DFT results

A surface Ga atom (bonded to 5 O; 1.7 Å below the adsorbate-free surface's top heavy atom) beside reacted ZnEt2 (split into C2H5Zn (on Ga and O) and C2H5 (on Ga)) on clean β-Ga$_2$O$_3$(010) surface (coverage 0.73 per nm²) was studied in r2SCAN+rVV10 (remark: the surface is metastable, as it has a lower form; other products may be lower), where its shortest bond length Ga-O equals 1.83 Å and its longest bond length Ga-O equals 2.14 Å.